Formula, Space group, Functional, Remark, Lowest optical phonon at the zone centre (negative if imaginary) [cm⁻¹]
MgZr4Cu, P4/mmm, MACE-MPA-0 (machine-learned potential), -, 67.40
Ca2Pd6As3, P-62m, PBEsol, -, 77.50
FrCuAs, C2/m, PBEsol, -, 25.96
Ca2MgAsSb, Cmc21, PET-OMat-S (machine-learned potential), -, 62.26
IrNi4Zn5, P4/mmm, PBEsol, -, 73.11
Nb5Mo4Ru, P4/mmm, PBEsol, -, 53.07
Zr2AuAg, P4mm, PBEsol, -, 109.5
Al2MoO6, P42/mnm, PET-MAD-S 1.6 (machine-learned potential), -, 73.34
Na2ThF6, P-31m, PET-MAD-S 1.6 (machine-learned potential), -, 82.54
ScHfN, P3m1, PET-MAD-S 1.6 (machine-learned potential), -, 139.1
Ca5Ag, P4/mmm, PET-OMAD-S (machine-learned potential), -, 51.06
Mg2TaPt3, P4/mmm, MACE-MPA-0 (machine-learned potential), -, 58.20
Sc4GeTe4, C2/m, PET-MAD-S 1.6 (machine-learned potential), -, 66.72
HfPd2Cu, I4/mmm, PBEsol, -, 139.1
BaCaAs2, P-6m2, PBEsol, -, 93.42
Ca2CdSbBi, Cmc21, r2SCAN, -, 41.64
VSnO4, I41md, PBEsol, -, 122.6
CuGeAsSe, R3m, PBEsol, -, 52.42
Ti5InBi2, I4/mcm, PBEsol, -, 38.07
Ta7Se12, C2/m, rVV10, -, 37.77
Y3PtAu2In3, P-62m, MACE-MPA-0 (machine-learned potential), -, 60.41
RhPtCu2, R3m, PET-OMAD-S (machine-learned potential), -, 59.32
MnFe2Al3, P4/mmm, r2SCAN, doubtful: it relaxed to a cell whose proportions differ from the given one's by over 8%, 130.4
MoPt3Cu2, P4/mmm, PBEsol, -, 65.92